Computed values

Formula; Case; Method; Remark; Result
cubic yttrium oxide; Sb_Y center, charge +2, on the Y site with 6 O at 2.28 Å, atom: Y with 6 O at 2.21 to 2.43 Å, 3.5 Å from the defect; r2SCAN ΔSCF; such values missed their lab check, which had only other elements; "Y 3d core-level shift relative to the same site in the perfect crystal 0.72 eV; Y 3d XPS chemical shift vs. the mean of all yttrium sites in the defect-free crystal 0.70 eV; initial-state term of ΔEB(Y 3d) (defective minus perfect crystal, same site) 0.72 eV; final-state contribution to the Y 3d core-level shift relative to the same site in the perfect crystal 0.00 eV"
wurtzite GaN doped with Zn on 12.5% of cation sites and charge-compensated by vacancies on 4.17% of the N sites; no applied stress, one SQS realization with cell contents Ga42Zn6N46; DFT (PBEsol); not checked against measurements; "unit-cell edge length a 3.201 Å; lattice parameter c 5.214 Å"